conversion of adsorbed CH$_2$CHCH$_2$ and adsorbed oxygen into adsorbed CH$_2$CHCH and adsorbed OH on Rh(111)
functional: harmonic transition-state theory on rev-vdW-DF2
remark: this method missed its lab check on barriers
lg(k$_f$/s⁻¹) at 200 °C, site-normalised, unit coverages: -1.2
lg(k$_f$/s⁻¹) at 300 °C, site-normalised, unit coverages: 1.3
lg(k$_f$/s⁻¹) at 400 °C, site-normalised, unit coverages: 3.0
log10 of the reverse rate coefficient in s⁻¹ per surface site at 300 °C, for unit coverages of the reacting species: 4.0

reaction Mo(CO)6* → Mo(CO)5* + CO* on Si-terminated tetragonal MoSi2(112) precovered with 15.7 Si per nm², slab area 1.65 × 10⁻¹⁴ cm² per cell
functional: harmonic transition-state theory on RPBE//rev-vdW-DF2
remark: the surface itself rearranges; the layer rearranges into a lower form than its reference; the barrier may be far too high, as the path may not begin at the reactant's lowest pose; the search may have missed a lower arrangement of the layer; the layer is metastable; the barrier may be far too high, as the top wasn't joined to the reactant; no saddle, as the path falls straight to the products
log10 of the rate constant of the forward reaction in s⁻¹ at 200 °C: 2.5
log10 of the rate constant of the forward reaction in s⁻¹ at 300 °C: 4.2
log10 of the rate constant of the forward reaction in s⁻¹ at 400 °C: 5.3
log10 of the reverse rate coefficient in s⁻¹ per surface site at 300 °C, for unit coverages of the reacting species: 7.4

SiCl(CH$_3$)$_2$(ads) → Si(CH$_3$)$_2$(ads) + Cl(ads) on the Ru(0001) surface
functional: harmonic transition-state theory on optB88-vdW//rev-vdW-DF2
remark: the same calculation in rev-vdW-DF2 missed its lab check on barriers
log10 of the rate constant of the forward reaction in s⁻¹ at 200 °C: 12.5
log10 of the rate constant of the forward reaction in s⁻¹ at 300 °C: 12.6
log10 of the rate constant of the forward reaction in s⁻¹ at 400 °C: 12.6
log10 of the reverse rate coefficient in s⁻¹ per surface site at 300 °C, for unit coverages of the reacting species: 8.1

NH$_3$* → NH$_2$* + H* on Mo(110) precovered with 2.9 (CH$_3$)$_3$CN/nm², slab area 1.75 × 10⁻¹⁴ cm² per cell
functional: harmonic transition-state theory on optB88-vdW//rev-vdW-DF2
remark: the same calculation in rev-vdW-DF2 missed its lab check on clean surfaces' barriers
log10 of the rate constant of the forward reaction in s⁻¹ at 200 °C: 6.7
log10 of the rate constant of the forward reaction in s⁻¹ at 300 °C: 7.7
log10 of the rate constant of the forward reaction in s⁻¹ at 400 °C: 8.4
log10 of the reverse rate coefficient in s⁻¹ per surface site at 300 °C, for unit coverages of the reacting species: -1.5

loss of one H atom from adsorbed CH$_3$C(CH$_2$)NCHC to the surface, forming CH$_3$C(CH)NCHC* and H*, on Si-terminated CoSi$_2$(111)
functional: harmonic transition-state theory on rev-vdW-DF2
remark: this method missed its lab check on barriers
log10 of the rate constant of the forward reaction in s⁻¹ at 200 °C: 11.7
log10 of the rate constant of the forward reaction in s⁻¹ at 300 °C: 11.9
log10 of the rate constant of the forward reaction in s⁻¹ at 400 °C: 12.1
log10 of the reverse rate coefficient in s⁻¹ per surface site at 300 °C, for unit coverages of the reacting species: 7.6

CH$_3$N(CH$_2$)CH$_3$(ads) → CH$_3$N(CH)CH$_3$(ads) + H(ads) on the W(110) surface
functional: harmonic transition-state theory on RPBE//rev-vdW-DF2
log10 of the rate constant of the forward reaction in s⁻¹ at 200 °C: 8.6
log10 of the rate constant of the forward reaction in s⁻¹ at 300 °C: 9.4
log10 of the rate constant of the forward reaction in s⁻¹ at 400 °C: 10.0
log10 of the reverse rate coefficient in s⁻¹ per surface site at 300 °C, for unit coverages of the reacting species: 4.3

loss of one H atom from surface-bound Ta(CH$_3$CH(CH$_2$)CH$_3$)Br$_4$ yielding Ta(CH$_3$C(CH$_2$)CH$_3$)Br$_4$ and H adsorbates on aluminum-terminated Al$_3$Ta(110)
functional: harmonic transition-state theory on rev-vdW-DF2
remark: this method missed its lab check on barriers; the barrier may be too low, as DFT didn't follow the whole path
log10 of the rate constant of the forward reaction in s⁻¹ at 200 °C: 1.3
log10 of the rate constant of the forward reaction in s⁻¹ at 300 °C: 3.6
log10 of the rate constant of the forward reaction in s⁻¹ at 400 °C: 5.1
log10 of the reverse rate coefficient in s⁻¹ per surface site at 300 °C, for unit coverages of the reacting species: 6.7

loss of one H atom from adsorbed SiHF$_3$ to the surface, forming SiF$_3$* and H*, on Si-terminated Mo$_5$Si$_3$(110)
functional: harmonic transition-state theory on optB88-vdW//rev-vdW-DF2
remark: the same calculation in rev-vdW-DF2 missed its lab check on barriers; the saddle is mainly another motion than the bond's breaking
log10 of the rate constant of the forward reaction in s⁻¹ at 200 °C: 9.9
log10 of the rate constant of the forward reaction in s⁻¹ at 300 °C: 10.2
log10 of the rate constant of the forward reaction in s⁻¹ at 400 °C: 10.4
log10 of the reverse rate coefficient in s⁻¹ per surface site at 300 °C, for unit coverages of the reacting species: 2.4
log10 γ at 300 °C, γ = reaction probability per gas-surface collision: -2.5

cleavage of oxygen from surface-bound OSiO, with SiO and O both staying adsorbed, on θ-CuAl$_2$(001) terminated by aluminum
functional: harmonic transition-state theory on r2SCAN+rVV10//rev-vdW-DF2
remark: the same calculation in rev-vdW-DF2 missed its lab check on barriers; the surface itself rearranges
log10 of the rate constant of the forward reaction in s⁻¹ at 200 °C: 4.9
log10 of the rate constant of the forward reaction in s⁻¹ at 300 °C: 6.4
log10 of the rate constant of the forward reaction in s⁻¹ at 400 °C: 7.4

the reaction Mo(N(CH3)2)(NH)* → Mo(N(CH3)2)* + NH* on Mo/N-terminated β-Mo2N(001)
functional: harmonic transition-state theory on optB88-vdW//rev-vdW-DF2
remark: the same calculation in rev-vdW-DF2 missed its lab check on barriers
log10 of the rate constant of the forward reaction in s⁻¹ at 200 °C: -2.3
log10 of the rate constant of the forward reaction in s⁻¹ at 300 °C: 0.4
log10 of the rate constant of the forward reaction in s⁻¹ at 400 °C: 2.3
log10 of the reverse rate coefficient in s⁻¹ per surface site at 300 °C, for unit coverages of the reacting species: 6.4

reaction Ir(CH2CHCHCH2)(Cp)* + O* → Ir(CH2CHCCH2)(Cp)* + OH* on Ir(211)
functional: harmonic transition-state theory on RPBE//rev-vdW-DF2
remark: the barrier may be far too high, as the path may not begin at the reactant's lowest pose
lg(k$_f$/s⁻¹) at 200 °C, site-normalised, unit coverages: -5.9
lg(k$_f$/s⁻¹) at 300 °C, site-normalised, unit coverages: -2.4
lg(k$_f$/s⁻¹) at 400 °C, site-normalised, unit coverages: 0.0
log10 of the reverse rate coefficient in s⁻¹ per surface site at 300 °C, for unit coverages of the reacting species: -12.0

the reaction BHOC(CH3)(CHC(CH3)(O))* → BOC(CH3)(CHC(CH3)(O))* + H* on Ni(111)
functional: harmonic transition-state theory on optB88-vdW//rev-vdW-DF2
remark: the same calculation in rev-vdW-DF2 missed its lab check on barriers
log10 of the rate constant of the forward reaction in s⁻¹ at 200 °C: 11.6
log10 of the rate constant of the forward reaction in s⁻¹ at 300 °C: 12.1
log10 of the rate constant of the forward reaction in s⁻¹ at 400 °C: 12.4
log10 of the reverse rate coefficient in s⁻¹ per surface site at 300 °C, for unit coverages of the reacting species: 10.7

the reaction CNH* → CN* + H* on Cu(111)
functional: harmonic transition-state theory on rev-vdW-DF2
remark: this method missed its lab check on barriers
log10 of the rate constant of the forward reaction in s⁻¹ at 200 °C: 3.9
log10 of the rate constant of the forward reaction in s⁻¹ at 300 °C: 5.5
log10 of the rate constant of the forward reaction in s⁻¹ at 400 °C: 6.6
log10 of the reverse rate coefficient in s⁻¹ per surface site at 300 °C, for unit coverages of the reacting species: 3.3

elementary step Al(CH$_3$)$_2$Cl* + Ti(CH$_3$)Cl$_3$* → Al(CH$_3$)$_2$Cl$_2$* + Ti(CH$_3$)Cl$_2$* on the Al-terminated (110) surface of γ-TiAl
functional: harmonic transition-state theory on RPBE//rev-vdW-DF2
remark: the saddle is only one stage's, and another may be higher; DFT didn't follow the whole path
lg(k$_f$/s⁻¹) at 200 °C, site-normalised, unit coverages: 6.6
lg(k$_f$/s⁻¹) at 300 °C, site-normalised, unit coverages: 7.9
lg(k$_f$/s⁻¹) at 400 °C, site-normalised, unit coverages: 8.8

CH$_3$CHO* dissociation to CH$_3$CO* + H* on the RhAl(110) surface exposing both Al and Rh
functional: harmonic transition-state theory on optB88-vdW//rev-vdW-DF2
remark: the same calculation in rev-vdW-DF2 missed its lab check on barriers
log10 of the rate constant of the forward reaction in s⁻¹ at 200 °C: 9.7
log10 of the rate constant of the forward reaction in s⁻¹ at 300 °C: 10.3
log10 of the rate constant of the forward reaction in s⁻¹ at 400 °C: 10.8
log10 of the reverse rate coefficient in s⁻¹ per surface site at 300 °C, for unit coverages of the reacting species: 4.8
log10 γ at 300 °C, γ = reaction probability per gas-surface collision: 0.0

cleavage of iodine from surface-bound SiBrI$_2$, with SiBrI and I both staying adsorbed, on C54-TiSi$_2$(111) terminated by silicon
functional: harmonic transition-state theory on RPBE//rev-vdW-DF2
log10 of the rate constant of the forward reaction in s⁻¹ at 200 °C: 12.1
log10 of the rate constant of the forward reaction in s⁻¹ at 300 °C: 12.1
log10 of the rate constant of the forward reaction in s⁻¹ at 400 °C: 12.2
log10 of the reverse rate coefficient in s⁻¹ per surface site at 300 °C, for unit coverages of the reacting species: 10.0

splitting of surface-bound SiHN(C(CH$_3$)(NCH$_3$))(CH$_3$) into surface-bound SiN(C(CH$_3$)(NCH$_3$))(CH$_3$) and one H adatom on the NiSi$_2$(111) slab terminated by silicon
functional: harmonic transition-state theory on rev-vdW-DF2
remark: this method missed its lab check on barriers
log10 of the rate constant of the forward reaction in s⁻¹ at 200 °C: 8.7
log10 of the rate constant of the forward reaction in s⁻¹ at 300 °C: 9.4
log10 of the rate constant of the forward reaction in s⁻¹ at 400 °C: 9.9
log10 of the reverse rate coefficient in s⁻¹ per surface site at 300 °C, for unit coverages of the reacting species: 10.1

cyclo[C(C)CCHCHCH]* -> CCHCHCHCC* on Al/Ni-terminated NiAl(110)
functional: harmonic transition-state theory on optB88-vdW//rev-vdW-DF2
remark: the same calculation in rev-vdW-DF2 missed its lab check on barriers
log10 of the rate constant of the forward reaction in s⁻¹ at 200 °C: 7.9
log10 of the rate constant of the forward reaction in s⁻¹ at 300 °C: 8.9
log10 of the rate constant of the forward reaction in s⁻¹ at 400 °C: 9.6
base-10 logarithm of the reverse reaction rate constant in s⁻¹ at 300 °C: 8.8

the reaction Al(C2H5)Cl2* → AlCl2* + C2H5* on Al-terminated RuAl(100)
functional: harmonic transition-state theory on rev-vdW-DF2
remark: this method missed its lab check on barriers
log10 of the rate constant of the forward reaction in s⁻¹ at 200 °C: 2.1
log10 of the rate constant of the forward reaction in s⁻¹ at 300 °C: 3.9
log10 of the rate constant of the forward reaction in s⁻¹ at 400 °C: 5.2
log10 of the reverse rate coefficient in s⁻¹ per surface site at 300 °C, for unit coverages of the reacting species: 9.0
log10 γ at 300 °C, γ = reaction probability per gas-surface collision: 0.0

reaction HMe-amd* → Me-amd* + H* on Al/Ir-terminated IrAl(110), HMe-amd: N,N'-dimethylacetamidine, Me-amd: N,N'-dimethylacetamidinate
functional: harmonic transition-state theory on RPBE//rev-vdW-DF2
log10 of the rate constant of the forward reaction in s⁻¹ at 200 °C: 13.0
log10 of the rate constant of the forward reaction in s⁻¹ at 300 °C: 13.1
log10 of the rate constant of the forward reaction in s⁻¹ at 400 °C: 13.1
log10 of the reverse rate coefficient in s⁻¹ per surface site at 300 °C, for unit coverages of the reacting species: 4.2
log10 γ at 300 °C, γ = reaction probability per gas-surface collision: -7.1

the reaction CNH* → NH* + C* on Al/Co-terminated CoAl(110)
functional: harmonic transition-state theory on RPBE//rev-vdW-DF2
log10 of the rate constant of the forward reaction in s⁻¹ at 200 °C: -3.3
log10 of the rate constant of the forward reaction in s⁻¹ at 300 °C: -0.6
log10 of the rate constant of the forward reaction in s⁻¹ at 400 °C: 1.2
log10 of the reverse rate coefficient in s⁻¹ per surface site at 300 °C, for unit coverages of the reacting species: 0.4

surface reaction AlH$_2$(N(CH$_3$)$_3$)(ads) → AlH$_2$(ads) + N(CH$_3$)$_3$(ads) on Al$_3$Ti(110) with Al termination
functional: harmonic transition-state theory on rev-vdW-DF2
remark: this method missed its lab check on barriers
log10 of the rate constant of the forward reaction in s⁻¹ at 200 °C: 7.3
log10 of the rate constant of the forward reaction in s⁻¹ at 300 °C: 8.4
log10 of the rate constant of the forward reaction in s⁻¹ at 400 °C: 9.1
log10 of the reverse rate coefficient in s⁻¹ per surface site at 300 °C, for unit coverages of the reacting species: 8.5

the reaction SiH4* → SiH3* + H* on Co/Si-terminated CoSi(100)
functional: harmonic transition-state theory on RPBE//rev-vdW-DF2
remark: the saddle has no imaginary mode on a rigid slab; it probably has a faster way to split; the saddle is mainly another motion than the bond's breaking
log10 of the rate constant of the forward reaction in s⁻¹ at 200 °C: 11.7
log10 of the rate constant of the forward reaction in s⁻¹ at 300 °C: 11.9
log10 of the rate constant of the forward reaction in s⁻¹ at 400 °C: 12.0
log10 of the reverse rate coefficient in s⁻¹ per surface site at 300 °C, for unit coverages of the reacting species: 9.7
log10 γ at 300 °C, γ = reaction probability per gas-surface collision: -0.2

reaction HiPr-amd* → iPr-amd* + H* on Ni-terminated δ-Ni2Si(100) (axes b < a < c), HiPr-amd: N,N'-diisopropylacetamidine, iPr-amd: N,N'-diisopropylacetamidinate
functional: harmonic transition-state theory on r2SCAN+rVV10//rev-vdW-DF2
remark: the same calculation in rev-vdW-DF2 missed its lab check on barriers
log10 of the rate constant of the forward reaction in s⁻¹ at 200 °C: 3.5
log10 of the rate constant of the forward reaction in s⁻¹ at 300 °C: 5.2
log10 of the rate constant of the forward reaction in s⁻¹ at 400 °C: 6.5
log10 of the reverse rate coefficient in s⁻¹ per surface site at 300 °C, for unit coverages of the reacting species: 4.0
log10 γ at 300 °C, γ = reaction probability per gas-surface collision: 0.0